Simulation summary

## mercury gallium selenide (No. 111)
PBEsol results
lowest zone-centre optic mode frequency (negative when imaginary): 43.31 cm^-1

## gallium vanadate (No. 88)
HISS results
lowest zone-centre optic mode frequency (negative when imaginary): 47.34 cm^-1